DFT results

## potassium lithium zirconium chloride KLiZrCl₆ (P3̄1c, No. 163)
r²SCAN+rVV10 results
ab-plane effective electron mass: 28 m_e
electron effective mass along c: 14 m_e

## CaC₂S₂O₆F₆ (R3̄, No. 148)
r²SCAN+rVV10 results
ab-plane effective electron mass: 0.71 m_e
electron effective mass along c: 2.1 m_e

## lithium cobalt hydride Li₅CoH₈ (Cmmm, No. 65)
r2SCAN results
effective electron mass in the a direction: 0.60 m_e
electron mass parallel to the b-axis: 1.1 m_e
electron effective mass along c: 2.4 m_e

## CeCrZrO6 (P42nm)
r²SCAN+U results
ab-plane effective electron mass: 5.3 m_e
electron effective mass along c: 19 m_e

## K₂SCl₄ (I4/mmm, No. 139)
r²SCAN+rVV10 results
ab-plane effective electron mass: 0.57 m_e
electron effective mass along c: 24 m_e

## calcium ytterbium iodide CaYbI₄ (C2/m, No. 12)
r²SCAN+rVV10 results
electron effective mass along c: 0.48 m_e
electron mass parallel to the b-axis: 0.48 m_e
electron effective mass perpendicular to the bc plane: 2.8 m_e

## BiSbTe₃ (P2₁/m, No. 11)
r²SCAN+rVV10 results
electron mass parallel to the b-axis: 0.10 m_e
effective mass of electrons along the ab-plane normal: 0.19 m_e
effective electron mass in the a direction: 0.74 m_e

## TaBi₂O₅F (Pca2₁, No. 29)
r2SCAN results
effective electron mass in the a direction: 0.32 m_e
electron effective mass along c: 0.45 m_e
electron mass parallel to the b-axis: 23 m_e

## LaAcInN3 (P21/m)
r2SCAN results
electron effective mass m* along a direction tilted 9° from the reciprocal axis a*: 0.76 m_e
electron mass parallel to the b-axis: 0.78 m_e
effective electron mass at 9° to the c direction: 1.9 m_e

## Sr6SbAs2P (P21/c)
r²SCAN+rVV10 results
effective electron mass at 13° to the c direction: 0.19 m_e
electron mass parallel to the b-axis: 0.23 m_e
electron effective mass m* along a direction tilted 13° from the reciprocal axis a*: 0.27 m_e

## LiWMoO₁₁P₂ (Cm, No. 8)
r²SCAN+U results
electron mass parallel to the b-axis: 3.0 m_e
electron effective mass m_e* at 4° to [101]: 12 m_e
electron effective mass along [101̄]: 18 m_e

## N₂TeSe₂ (C2/m, No. 12)
r²SCAN+rVV10 results
effective electron mass in the a direction: 0.14 m_e
electron mass parallel to the b-axis: 0.14 m_e

## Li₂HfB₂O₆ (P3̄, No. 147)
r²SCAN+rVV10 results
ab-plane effective electron mass: 1.5 m_e
electron effective mass along c: 3.3 m_e

## SnScCuSeS₂ (Cmcm, No. 63)
r2SCAN results
effective electron mass in the a direction: 0.42 m_e
electron mass parallel to the b-axis: 0.61 m_e
electron effective mass along c: 0.73 m_e

## MoCl5 (P-1)
r²SCAN+U+rVV10 results
electron effective mass m_e* at 16° to [11̄0]: 1.5 m_e
electron effective mass m_e* at 12° to [101̄]: 4.2 m_e
electron effective mass m_e* at 26° to [111]: 13 m_e

## NiHfSnS3 (Cmcm)
r²SCAN+rVV10 results
effective electron mass in the a direction: 0.25 m_e
electron effective mass along c: 0.82 m_e
electron mass parallel to the b-axis: 16 m_e

## sodium lithium hafnium chloride NaLiHfCl₆ (P3̄1c, No. 163)
r²SCAN+rVV10 results
ab-plane effective electron mass: 4.3 m_e
electron effective mass along c: 23 m_e

## CeTiO4 (P2/c)
r2SCAN results
electron effective mass m* along a direction tilted 19° from the reciprocal axis a*: 5.0 m_e
effective electron mass at 19° to the c direction: 22 m_e
electron mass parallel to the b-axis: 28 m_e

## potassium protactinium phosphide KPaP₂ (R3̄m, No. 166)
r²SCAN+rVV10 results
ab-plane effective electron mass: 6.5 m_e
electron effective mass along c: 2.6 m_e

## potassium actinium bismuth oxide K₃Ac₂BiO₆ (C2/m, No. 12)
r2SCAN results
electron effective mass m_e* at 15° to [101]: 3.6 m_e
electron mass parallel to the b-axis: 7.2 m_e
electron effective mass m_e* at 16° to [101̄]: 10 m_e

## C12H10CuIN6 (P-1)
r²SCAN+rVV10 results
electron effective mass at 19° from c*: 1.8 m_e
effective mass of electrons at an angle of 16° to the crystallographic a axis: 5.7 m_e
conduction-band effective mass at 21° to the b direction: 11 m_e

## yttrium beryllium fluoride YBeF₅ (C2/c, No. 15)
r2SCAN results
electron effective mass at 13° from c*: 0.64 m_e
m_e* perpendicular to that axis: 0.65 m_e

## potassium silver chloride K₄AgCl₆ (P4/mnc, No. 128)
r²SCAN+rVV10 results
electron effective mass along c: 0.62 m_e

## CrOHF (P2₁2₁2₁, No. 19)
r²SCAN+U results
electron mass parallel to the b-axis: 5.5 m_e
effective electron mass in the a direction: 12 m_e
electron effective mass along c: 13 m_e

## ZrTl₂SeS₂ (P2₁/m, No. 11)
r²SCAN+rVV10 results
electron mass parallel to the b-axis: 0.49 m_e
electron effective mass m_e* at 10° to [101̄]: 1.4 m_e
electron effective mass m* along a direction tilted 24° from the reciprocal axis a*: 21 m_e

## Fe₃BO₆ (Pnma, No. 62)
r²SCAN+U results
electron mass parallel to the b-axis: 2.8 m_e
electron effective mass along c: 31 m_e

## lithium bismuth iodide Li₃BiI₆ (C2, No. 5)
r²SCAN+rVV10 results
electron effective mass m_e* at 3° to [101]: 0.42 m_e
electron mass parallel to the b-axis: 1.9 m_e
electron effective mass m_e* at 3° to [101̄]: 3.7 m_e

## sodium thallium lead chloride Na₃Tl₃PbCl₈ (R3̄m, No. 166)
r²SCAN+rVV10 results
ab-plane effective electron mass: 0.56 m_e
electron effective mass along c: 0.68 m_e

## calcium sulfite hemihydrate (Ca₂(SO₃)₂·H₂O)
r2SCAN results
electron mass parallel to the b-axis: 1.8 m_e
electron effective mass along c: 2.3 m_e
effective electron mass in the a direction: 36 m_e

## bismuth gallium aluminum selenide BiGaAlSe₄ (P4/nnc, No. 126)
r²SCAN+rVV10 results
ab-plane effective electron mass: 1.4 m_e
electron effective mass along c: 1.0 m_e

## BaMnP2S8 (P-3)
r2SCAN results
ab-plane effective electron mass: 1.7 m_e
electron effective mass along c: 4.8 m_e

## thallium barium beryllium fluoride Tl₂BaBe₂F₈ (R3̄m, No. 166)
r²SCAN+rVV10 results
ab-plane effective electron mass: 0.67 m_e